Crystal, Symmetry, Theory, Calculated smallest direct gap [eV], experiment
LiF, P63/mmc, HSEsol+SOC, 9.941, "LiF (Fm-3m): band gap 13.7 eV (single crystal, direct)"